Calculated properties

Crystal, Space group, System, Theory, Remark, Highest phonon wavenumber at q = 0 (without LO–TO splitting) [cm^-1]
Ru2N, #166, at 8 gigapascals, PET-OMat-S (machine-learned potential), without LO-TO splitting, 410